Task: estimate the r²SCAN result for β-aluminium titanate in #63.
Answer: E_form -3.29 eV/atom
In the lab, Al2TiO5 (Cmcm) shows a formation enthalpy of -629.9 kcal/mol (298 K).

Q: What does r²SCAN+rVV10 give for LiInGaGeSb in #160?
A: The calculated band gap is 0.00 eV.